Calculated properties

ordered Mg0.75Cd0.25Te (P-43m), P-on-Mg substitution (P_Mg), chemically ordered alloy by HSE -> dNN(P–Te) at q = -2 2.50 Å, magnitude of the P displacement from its lattice site for defect charge -2 2.32 Å